[r2SCAN+rVV10 with HSE06 band edges] P-3m1 La2O3(0001) on F-43m BAs(110), fit 3: hole barrier from La2O3 into BAs = -2.69 eV, electron barrier from BAs into La2O3 = 0.835 eV
[r2SCAN+rVV10 with HSE06 band edges] Immm Sr2PdO3(001) on Pnma La2TiO5(001): hole barrier from Sr2PdO3 into La2TiO5 = 1.36 eV, electron barrier from La2TiO5 into Sr2PdO3 = -1.70 eV
[r2SCAN+rVV10 with HSE06 band edges] tetragonal CuInS2 (103) covered by α-CdP2 (100): hole barrier from CdP2 into CuInS2 = -0.271 eV, electron barrier from CuInS2 into CdP2 = 0.658 eV
[r2SCAN+rVV10 with HSE06 band edges] cubic Li2Te (111) covered by trigonal MgO2H2 (0001), fit 2: hole barrier from MgO2H2 into Li2Te = -3.31 eV, electron barrier from Li2Te into MgO2H2 = 0.314 eV
[r2SCAN+rVV10 with HSE06 band edges] trigonal MgI2 (0001) covered by rhombohedral Al2O3 (0001): hole barrier from Al2O3 into MgI2 = -0.805 eV, electron barrier from MgI2 into Al2O3 = 3.25 eV
[r2SCAN+rVV10 with HSE06 band edges] R-3c AlF3(10-14) on P3221 SiO2(10-11), fit 2: hole barrier from AlF3 into SiO2 = -3.00 eV, electron barrier from SiO2 into AlF3 = -0.118 eV
[r2SCAN+rVV10 with HSE06 band edges] P3121 BaZnO2(10-10) on P212121 KAs(010): hole barrier from BaZnO2 into KAs = -3.18 eV, electron barrier from KAs into BaZnO2 = -0.541 eV
[r2SCAN+rVV10 with HSE06 band edges] tetragonal HfO2 (100) covered by orthorhombic LaYO3 (001): hole barrier from LaYO3 into HfO2 = -0.0530 eV, electron barrier from HfO2 into LaYO3 = -0.00160 eV
[r2SCAN+rVV10 with HSE06 band edges] cubic YNiBi (100) covered by cubic CaSe (100): hole barrier from CaSe into YNiBi = -2.30 eV, electron barrier from YNiBi into CaSe = 0.325 eV
[r2SCAN+rVV10 with HSE06 band edges] trigonal CaO2H2 (0001) covered by trigonal CaCd2Sb2 (0001): hole barrier from CaCd2Sb2 into CaO2H2 = 3.38 eV, electron barrier from CaO2H2 into CaCd2Sb2 = -2.18 eV
[r2SCAN+rVV10 with HSE06 band edges] R-3m Ba2PCl(0001) on Fd-3m Si(111), fit 3: hole barrier from Ba2PCl into Si = -0.0982 eV, electron barrier from Si into Ba2PCl = 0.601 eV
[r2SCAN+rVV10 with HSE06 band edges] wolframite InNbO4 (010) covered by trigonal SiO2 (10-10): hole barrier from SiO2 into InNbO4 = 0.429 eV, electron barrier from InNbO4 into SiO2 = 3.42 eV
[r2SCAN+rVV10 with HSE06 band edges] cubic CdTe (110) covered by orthorhombic P (010): hole barrier from P into CdTe = 0.914 eV, electron barrier from CdTe into P = 0.0157 eV
[r2SCAN+rVV10 with HSE06 band edges] cubic SrZrO3 (110) covered by 2H-AgAlO2 (10-10): hole barrier from AgAlO2 into SrZrO3 = 1.47 eV, electron barrier from SrZrO3 into AgAlO2 = -0.502 eV
[r2SCAN+rVV10 with HSE06 band edges] rhombohedral Al2O3 (0001) covered by cubic CsPbBr3 (100): hole barrier from CsPbBr3 into Al2O3 = 2.91 eV, electron barrier from Al2O3 into CsPbBr3 = -4.26 eV
[r2SCAN+rVV10 with HSE06 band edges] cubic HfO2 (111) covered by orthorhombic BaI2 (001), fit 2: hole barrier from BaI2 into HfO2 = 1.67 eV, electron barrier from HfO2 into BaI2 = 0.137 eV
[r2SCAN+rVV10 with HSE06 band edges] hexagonal MoTe2 (0001) covered by cubic BeS (111)A, fit 2: hole barrier from BeS into MoTe2 = -0.716 eV, electron barrier from MoTe2 into BeS = 2.15 eV
[r2SCAN+rVV10 with HSE06 band edges] trigonal Mg3Nb6O11 (10-10) covered by β-FeSi2 (110): hole barrier from FeSi2 into Mg3Nb6O11 = 0.444 eV, electron barrier from Mg3Nb6O11 into FeSi2 = 0.885 eV
[r2SCAN+rVV10 with HSE06 band edges] SiO2 (100) [P4_12_12] covered by monoclinic MgWO4 (010): hole barrier from MgWO4 into SiO2 = -0.328 eV, electron barrier from SiO2 into MgWO4 = -3.07 eV
[r2SCAN+rVV10 with HSE06 band edges] tetragonal SnF4 (001) covered by orthorhombic RuP2 (101): hole barrier from RuP2 into SnF4 = 4.97 eV, electron barrier from SnF4 into RuP2 = 0.471 eV
[r2SCAN+rVV10 with HSE06 band edges] Fm-3m K2Se(110) on Pnnm FeP2(010): hole barrier from K2Se into FeP2 = -0.910 eV, electron barrier from FeP2 into K2Se = 0.436 eV
[r2SCAN+rVV10 with HSE06 band edges] cubic RbI (110) covered by pyrochlore La2Zr2O7 (110): hole barrier from La2Zr2O7 into RbI = -0.377 eV, electron barrier from RbI into La2Zr2O7 = 0.564 eV
[r2SCAN+rVV10 with HSE06 band edges] rhombohedral Ba2NF (01-12) covered by rhombohedral Cs2O (0001), fit 3: hole barrier from Cs2O into Ba2NF = -0.591 eV, electron barrier from Ba2NF into Cs2O = -0.162 eV
[r2SCAN+rVV10 with HSE06 band edges] tetragonal Ga2Te5 (101) covered by cubic NaCl (100): hole barrier from NaCl into Ga2Te5 = -2.19 eV, electron barrier from Ga2Te5 into NaCl = 3.00 eV